With rev-vdW-DF2, we obtain for H₂ on the Al-terminated (110) surface of γ-TiAl bearing 11.0 Cl atoms per nm² (in-plane cell area 1.37 nm²) (remark: the surface itself rearranges; the layer rearranges into a lower form than its reference; may include a further rebuilding of the surface; the layer is metastable) a H-H bond length within the adsorbate of 0.75 Å.